Computed values

ScOI (C2/m) by LDA => mean electron mass 1.41 m_e
Pb$_{4}$H$_{6}$Cl$_{10}$Si$_{4}$ (P$\bar{1}$) by HSEsol => calculated band gap 3.12 eV